KAg$_{2}$BaO$_{4}$ (#123) by r2SCAN meta-GGA -> E$_{f}$ -1.13 eV per atom